Simulation summary

With PBEsol on HSE06 geometries, we obtain for the vacancy-Ge pair (V_Al–Ge_Al) in alpha-aluminum(III) oxide (R3̄c) (charge -1, spin 1/2, about C1 symmetry, nucleus: Al with 6 O at 1.86 to 1.94 Å, 1.89 Å from the atom with the most spin) a quadrupole coupling eQVzz/h of ²⁷Al of -2.89 MHz and a net spin on the atom (in its Voronoi cell) of -0.003 electrons.